1. ZrWMo2Se2Te6 (Pm), at 2 GPa: r²SCAN+rVV10 volume per atom 24.5 Å³/atom
2. AlGaInN3 (P3m1, trigonal): PBEsol+D3(BJ) theoretical VBM–CBM gap 0.79 eV
3. AgCu3Ni2Sn2 (Amm2, orthorhombic), P = 8 GPa: DFT (LDA) density of states N(E) averaged over approximately E_F ± 0.2 eV 0.401 states/eV per atom
4. Ge5Si (P3m1, trigonal), (11-20) in-plane biaxial strain of +1.5%: MACE-MPA-0 (machine-learned potential) ΔE vs. the undeformed cell 4.886 meV/atom, half-trace of the in-plane stress tensor (compression negative) 2.231 GPa